We ran r²SCAN+U on Sr10CoFe4Mo5O30 (P-1) and found that its OH adsorption free energy is -0.41 eV, its η_OER is 1.20 V, its ΔG_O* − ΔG_OH* is 0.92 eV and its absolute deviation of ΔG_O − ΔG_OH from 1.6 eV is 0.68 eV.

We ran r2SCAN meta-GGA on Gd2WO6 (P212121) and found that its OH adsorption free energy is 1.76 eV, its η_OER is 1.21 V, its ΔG_O* − ΔG_OH* is 2.44 eV and its absolute deviation of ΔG_O − ΔG_OH from 1.6 eV is 0.84 eV.

We ran r²SCAN+U on GaCrMo2O8 (Cm) and found that its OH adsorption free energy is 0.20 eV, its η_OER is 0.68 V, its ΔG_O* − ΔG_OH* is 1.41 eV and its absolute deviation of ΔG_O − ΔG_OH from 1.6 eV is 0.19 eV.